| formula | space group | functional | ε_∞ (r2SCAN) |
|---|---|---|---|
| NH4In4IBr4 | P-4 | r2SCAN | 6.12 |
| AlGaSe3 | R3m | r2SCAN | 6.84 |
| θ-aluminum trifluoride | - | r2SCAN | 1.85 |
| Be2Si2C3 | P42/nmc | r2SCAN | 6.76 |